## BeIr(041) surface (Cmcm, #63)
DFT-PBE results
γ_surf: 2.29 J m-2